Calculated properties

Compound & Space group & Case & Method & Remark & Result \\
\hline
IrCo5Al2 & Amm2 & - & PBEsol+DMFT & - & largest lasting moment of a d shell in the paramagnet 0.690 μB; largest instantaneous moment of a d shell 1.559 μB \\
Ta$_{4}$GaP & #124 & substitutional Al on the Ga site (Al$_\text{Ga}$), 1 in 4 & DFT-r2SCAN & - & lattice constant a 6.148 Å; lattice constant c 5.125 Å; mean distance from the doped site to its 10 nearest neighbours 2.684 Å; change in volume per atom 0.219 % \\
BiAlTe$_{3}$(0 0 1) surface & #11 & 21.4 Å film & DFT (LDA) & - & electron affinity 4.3 eV \\
TaWCr$_{2}$(1 1 0) surface & #225 & 6.4 Å film & DFT-PBEsol & - & work function 4.8 eV \\
Sc$_{2}$HfRh$_{9}$ & #123 & substitutional Lu on the Sc site (Lu$_\text{Sc}$), 1 in 8 & r²SCAN+SOC & doubtful: it includes the strain energy of another functional's geometry & substitution energy 0.3 eV \\
Au8Ag & I4/mmm & (110) surface, 12.2 Å film & r²SCAN+SOC & doubtful: it includes the strain energy of another functional's geometry & surface energy 1.1 J/m² \\
HfZr2S6 & P-3m1 & neutral S vacancy (next to 3 Hf, 3 S and 1 Zr), 36-atom cell, from the pure elements & TPSS & doubtful: it includes the strain energy of another functional's geometry & formation energy -0.7 eV \\
ZrGaAl$_{2}$ & #123 & substitutional Sc on the Zr site (Sc$_\text{Zr}$), 1 in 8 & SevenNet-l3i5 (machine-learned potential) & - & substitution energy -0.2 eV \\